DFT results

We ran r²SCAN with semicore states on an O atom (bonded to 3 Ga at 1.83 to 1.93 Å) in amorphous InGaO_x (In/Ga = 1/5) (defect-free, melt-quenched sample 1) (remark: such values missed their lab check; a learned potential made the glass) and found that its ¹⁷O quadrupolar coupling constant C_Q is 4.43 MHz.

When CHCCCHCHC(ads) → CCHCHC(ads) + CHC(ads) on O-covered Ir(211), initial O coverage 5.5 atoms nm⁻² (lateral cell area: 1.09 nm²) is calculated with harmonic transition-state theory on r²SCAN+rVV10//rev-vdW-DF2 (remark: the same calculation in rev-vdW-DF2 missed its lab check on clean surfaces' barriers; the barrier may be far too high, as the top wasn't joined to the reactant; no saddle, as the path falls straight to the products), the decadic logarithm of the forward rate coefficient in s⁻¹ at 200 °C is 0.0, the decadic logarithm of the forward rate coefficient in s⁻¹ at 300 °C is 2.2, the decadic logarithm of the forward rate coefficient in s⁻¹ at 400 °C is 3.8 and the base-10 logarithm of the per-site reverse rate constant in s⁻¹ at 300 °C and unit coverages is -5.6.